DFT results

We ran PBE0-D3(BJ)/SMD//B3LYP-D4 with no outer waters and a literature proton hydration energy on the aqueous complexation equilibrium TaO(OH)4(H2O)⁻ + H⁺ + Cl⁻ = TaOCl(OH)3(H2O)⁻ + H2O (remark: not checked against measurements, and ωB97M-V/SMD's mean absolute error on binding constants is 8.1 log units) and found that its log10 of the equilibrium constant at 25 °C is 12.1.
When the uptake of dissolved HF by the aqueous [VOF2(H2O)3]⁺ cation to form [VOF2(HF)(H2O)2]⁺ with loss of one H2O is calculated with ωB97M-V/SMD//B3LYP-D4 with no outer waters (remark: not checked against measurements, and ωB97M-V/SMD's mean absolute error on binding constants is 8.1 log units), the log10 of the equilibrium constant at 25 °C is -4.2 and the standard Gibbs energy of reaction at 25 °C is 24.2 kJ/mol.